First-principles data

tetragonal CsO2 (001), 7.1-Å-thick slab by GGA-PBE => DOS near E_F (about ±0.2 eV) 2.294 states/eV per atom
ZrS, (10-10) film, thickness ≈ 12 Å, N substituted for the outermost S by GGA-PBEsol => DOS near E_F (about ±0.2 eV) 0.505 states/eV per atom
gray antimony (Sb), (0001) facet, 14.7-Å-thick slab by PBEsol+SOC (remark: doubtful: the k-mesh, or the interpolation on it, may be too coarse) => DOS near E_F (about ±0.2 eV) 0.134 states/eV per atom
CoPd, (100) film, about 8 Å thick ({110} on the underlying cubic axes) by GGA-PBEsol => DOS near E_F (about ±0.2 eV) 1.097 states/eV per atom, spin polarisation in the vicinity of the Fermi level -73.99 %, largest on-site spin moment 2.046 μ_B
Zr3Hf2C2N3 (010) (space group Immm, #71), 4.6-Å-thick slab by GGA-PBE => DOS near E_F (about ±0.2 eV) 0.255 states/eV per atom
TaTiCN (space group R3m, #160) by GGA-PBEsol => DOS near E_F (about ±0.2 eV) 0.326 states/eV per atom, average Fermi velocity 6.848 10⁵ m/s
C54 TiGe2 (space group Fddd), (100) surface, 3.7 Å film by GGA-PBEsol => DOS near E_F (about ±0.2 eV) 0.769 states/eV per atom
NiFeB2 (010) (space group P21/m, #11), 4.5-Å-thick slab by GGA-PBE (remark: doubtful) => DOS near E_F (about ±0.2 eV) 0.717 states/eV per atom
SbVTe4 (100) (space group Pmn21, #31), 5.4-Å-thick slab by GGA-PBE => DOS near E_F (about ±0.2 eV) 0.501 states/eV per atom
Ti3In, (0001) film, about 7 Å thick, with Ga for the outermost In by GGA-PBEsol => DOS near E_F (about ±0.2 eV) 1.466 states/eV per atom, spin polarisation in the vicinity of the Fermi level 27.57 %, largest on-site spin moment 0.712 μ_B
hcp Li (0001), 12.7-Å-thick slab by RPBE => DOS near E_F (about ±0.2 eV) 0.512 states/eV per atom
MnP-type NiSi (space group Pnma), (100) surface, 10.2 Å film by GGA-PBE => DOS near E_F (about ±0.2 eV) 0.417 states/eV per atom
Sb4As3Br3 (space group C2/m, #12) by DFT-LDA => DOS near E_F (about ±0.2 eV) 0.150 states/eV per atom
CuSe (space group P4/nmm, #129), sheet, 4L by DFT-LDA => DOS near E_F (about ±0.2 eV) 0.672 states/eV per atom
hcp Al (space group P63/mmc), (11-20) surface, 9.9 Å film by GGA-PBEsol => DOS near E_F (about ±0.2 eV) 0.505 states/eV per atom
Al4CuRu (space group I422, #97) by DFT-LDA => DOS near E_F (about ±0.2 eV) 0.493 states/eV per atom
VSn2S3Se3 (space group Cm), sheet, 1 layer by PBE+D3(BJ) => DOS near E_F (about ±0.2 eV) 0.314 states/eV per atom, spin polarisation in the vicinity of the Fermi level 33.29 %, largest on-site spin moment 0.767 μ_B
Ag (001) (space group Fm-3m, #225), 12.2-Å-thick slab by rVV10 => DOS near E_F (about ±0.2 eV) 0.270 states/eV per atom
CuAuSn, (001) film, about 13 Å thick ({001} on the underlying tetragonal axes), with Pb for the outermost Sn by PW91 (remark: doubtful) => DOS near E_F (about ±0.2 eV) 0.408 states/eV per atom
AlNi (110) (space group P213, #198), 9.8-Å-thick slab by GGA-PBE => DOS near E_F (about ±0.2 eV) 0.522 states/eV per atom
Al4Sr, (100) film, thickness ≈ 11 Å, In substituted for the outermost Al by GGA-PBEsol => DOS near E_F (about ±0.2 eV) 0.293 states/eV per atom
hexagonal close-packed Tc by vdW-DF => DOS near E_F (about ±0.2 eV) 1.076 states/eV per atom, average Fermi velocity 4.812 10⁵ m/s
NiPtTi2Si2 (010) (space group P21/m, #11), 3.7-Å-thick slab by GGA-PBEsol => DOS near E_F (about ±0.2 eV) 0.778 states/eV per atom
ordered TiSi0.5Ge0.5 (010) (space group C2/m, #12), 5.5-Å-thick slab by GGA-PBE => DOS near E_F (about ±0.2 eV) 1.018 states/eV per atom
CuAu I (110), 6.1-Å-thick slab by WC => DOS near E_F (about ±0.2 eV) 0.339 states/eV per atom
B1 InN (110), 11.5-Å-thick slab by DFT-LDA => DOS near E_F (about ±0.2 eV) 0.176 states/eV per atom
PdCoSi2 (100) (space group P21, #4), 4.6-Å-thick slab by GGA-PBE => DOS near E_F (about ±0.2 eV) 0.564 states/eV per atom
In (110) (space group Im-3m, #229), 10.5-Å-thick slab by DFT-LDA (remark: doubtful) => DOS near E_F (about ±0.2 eV) 0.449 states/eV per atom
MgBa2 (101) (space group I4/mcm, #140), 14.0-Å-thick slab by GGA-PBEsol => DOS near E_F (about ±0.2 eV) 1.601 states/eV per atom
Ir3Hf (space group Pm-3m, #221) by r²SCAN => DOS near E_F (about ±0.2 eV) 0.620 states/eV per atom, average Fermi velocity 5.269 10⁵ m/s
SnInAg (11-20) (space group P3m1, #156), 6.9-Å-thick slab by r²SCAN => DOS near E_F (about ±0.2 eV) 0.305 states/eV per atom
CuSn, (10-10) film, thickness ≈ 7 Å, Bi substituted for the outermost Sn by GGA-PBE (remark: doubtful) => DOS near E_F (about ±0.2 eV) 0.296 states/eV per atom